ZrPdSi (Pnma), Ga_Si, 1 in every 8 substituted by LDA (remark: doubtful: it includes the strain energy of another functional's geometry) => substitutional energy 0.9 eV